Simulation summary

We ran DFT-r2SCAN on YIrSn intermetallic (Pnma, no. 62) (r2SCAN structure, axes b < a < c) and found that its average carrier speed at the Fermi level is 5.45 ×10⁵ m/s. We ran DFT-r2SCAN on titanium antimonide (TiSb2) (I4/mcm, no. 140) (r2SCAN structure) and found that its average carrier speed at the Fermi level is 3.87 ×10⁵ m/s. When L10 TiGa (r2SCAN structure) is calculated with DFT-PBEsol, the average carrier speed at the Fermi level is 4.71 ×10⁵ m/s. When barium aluminum silicide (BaAl2Si2) (Cmcm, no. 63) (r2SCAN structure, axes a < c < b) is calculated with r2SCAN + spin-orbit coupling, the average carrier speed at the Fermi level is 5.77 ×10⁵ m/s. When PdBi2 (I4/mmm) (r2SCAN structure) is calculated with LAK (remark: without dispersion, so weakly bound layers or chains may lie too far apart; the lattice has imaginary phonons at 295 K in one or more functionals), the average carrier speed at the Fermi level is 10.1 ×10⁵ m/s. When ZrTiAs (I4/mmm) (r2SCAN structure) is calculated with LAK, the average carrier speed at the Fermi level is 4.58 ×10⁵ m/s. We ran LAK on Os3Sn7 intermetallic (Im-3m, no. 229) (r2SCAN structure) and found that its average carrier speed at the Fermi level is 3.10 ×10⁵ m/s. We ran DFT-r2SCAN on Ti3Rh5 intermetallic (Pbam, no. 55) (r2SCAN structure, axes c < a < b) and found that its average carrier speed at the Fermi level is 3.62 ×10⁵ m/s. When C16 Zr2Ni (I4/mcm) (r2SCAN structure) is calculated with DFT-PBEsol, the average carrier speed at the Fermi level is 2.75 ×10⁵ m/s. When pyrite-type PdSb2 (r2SCAN structure) is calculated with DFT-r2SCAN, the average carrier speed at the Fermi level is 5.32 ×10⁵ m/s. We ran DFT-HSE06 on BaCuSn2 intermetallic (Cmcm, no. 63) (r2SCAN structure, axes c < a < b) and found that its average carrier speed at the Fermi level is 8.03 ×10⁵ m/s. When lanthanum cobalt silicide (LaCoSi3) (I4mm, no. 107) (r2SCAN structure) is calculated with DFT-PBEsol, the average carrier speed at the Fermi level is 4.95 ×10⁵ m/s. We ran DFT-PBEsol on Lu2Zn17 intermetallic (R-3m, no. 166) (r2SCAN structure) and found that its average carrier speed at the Fermi level is 7.49 ×10⁵ m/s. We ran r2SCAN + spin-orbit coupling on yttrium nickel silicide (YNi2Si2) (I4/mmm, no. 139) (r2SCAN structure) and found that its average carrier speed at the Fermi level is 5.41 ×10⁵ m/s. We ran DFT-HSE06 on lanthanum thallium carbide (La3TlC) (Pm-3m, no. 221) (r2SCAN structure) and found that its average carrier speed at the Fermi level is 3.37 ×10⁵ m/s. When β′-NbRu (r2SCAN structure) is calculated with LAK (remark: the lattice has imaginary phonons at 295 K in one or more functionals), the average carrier speed at the Fermi level is 5.72 ×10⁵ m/s. When thallium copper sulfide (TlCu4S3) (P4/mmm, no. 123) (r2SCAN structure) is calculated with LAK, the average carrier speed at the Fermi level is 2.71 ×10⁵ m/s. We ran DFT-r2SCAN on B2 LaTl (r2SCAN structure) and found that its average carrier speed at the Fermi level is 6.31 ×10⁵ m/s. When platinum telluride (PtTe) (R-3m, no. 166) (r2SCAN structure) is calculated with DFT-r2SCAN (remark: without dispersion, so weakly bound layers or chains may lie too far apart), the average carrier speed at the Fermi level is 8.55 ×10⁵ m/s. When TaBe2 intermetallic (Fd-3m, no. 227) (r2SCAN structure) is calculated with r2SCAN + spin-orbit coupling, the average carrier speed at the Fermi level is 3.61 ×10⁵ m/s. When cadmium palladium oxide (CdPd3O4) (Pm-3n, no. 223) (r2SCAN structure) is calculated with DFT-PBEsol (remark: it has a gap, or nearly one, in some functional, so may be no metal), the average carrier speed at the Fermi level is 2.11 ×10⁵ m/s. When NiAs-type IrSn (P6_3/mmc, no. 194) (r2SCAN structure) is calculated with LAK, the average carrier speed at the Fermi level is 9.65 ×10⁵ m/s. When Mg5In2 intermetallic (Ibam, no. 72) (r2SCAN structure, axes c < a < b) is calculated with DFT-r2SCAN, the average carrier speed at the Fermi level is 8.91 ×10⁵ m/s. When CsCl-type YAg (r2SCAN structure) is calculated with DFT-PBEsol, the average carrier speed at the Fermi level is 6.07 ×10⁵ m/s. When Zr2CuGe4 (Cmcm) (r2SCAN structure, axes c < a < b) is calculated with LAK, the average carrier speed at the Fermi level is 5.95 ×10⁵ m/s. We ran LAK on strontium nickel germanide (SrNi2Ge2) (I4/mmm, no. 139) (r2SCAN structure) and found that its average carrier speed at the Fermi level is 5.72 ×10⁵ m/s. We ran DFT-PBEsol on LaPd2Al2 intermetallic (P4/nmm, no. 129) (r2SCAN structure) and found that its average carrier speed at the Fermi level is 4.49 ×10⁵ m/s. When B1 C1 Mo2 (Cmcm, no. 63) (r2SCAN structure, axes c < a < b) is calculated with DFT-HSE06 (remark: the lattice has imaginary phonons at 295 K in one or more functionals), the average carrier speed at the Fermi level is 6.50 ×10⁵ m/s. When BaOs4Sb12 skutterudite (r2SCAN structure) is calculated with DFT-PBEsol, the average carrier speed at the Fermi level is 2.67 ×10⁵ m/s. When RbC8 (Fddd) (r2SCAN structure, axes a < b < c) is calculated with DFT-HSE06, the average carrier speed at the Fermi level is 8.04 ×10⁵ m/s. We ran DFT-PBEsol on LaMg2Ni (Cmcm) (r2SCAN structure, axes a < c < b) and found that its average carrier speed at the Fermi level is 3.86 ×10⁵ m/s. When LaIr5 intermetallic (P6/mmm, no. 191) (r2SCAN structure) is calculated with DFT-HSE06, the average carrier speed at the Fermi level is 5.53 ×10⁵ m/s.